Simulation summary

GGA-PBE predicts that Sr₂ZrRuO₆ [I4/m] has an electronic DOS g(E_F) of 0.288 states/eV per atom, a spin polarization near the Fermi level of -100 %, a largest local spin magnetic moment μ_spin of 1.089 μB and a relative energy vs. the P4/mmm polymorph of -55.09 meV atom⁻¹.